First-principles data

crystal, space group, system, theory, remark, "most stable charge state (at the core, Fermi level at mid-gap) [e]", "most stable charge state (in the bulk, Fermi level at mid-gap) [e]", "transition level above the bulk valence band (+2/+1, at the core) [eV]", "transition level above the bulk valence band (+1/0, at the core) [eV]", "transition level above the bulk valence band (+2/+1, in the bulk) [eV]", "transition level above the bulk valence band (+1/0, in the bulk) [eV]"
Si, Fd-3m, "substitutional Se on the Si site at the interstitial-type Frank partial dislocation, Burgers vector 1/3⟨111⟩, line along ⟨110⟩, fault plane (111), core structure: 5/7 ring, with every atom fourfold, one defect per 15.4 Å of line", HSE06 on r2SCAN geometries, not checked against measurements, 0.00, 1, 0.23, 0.30, 0.56, 0.92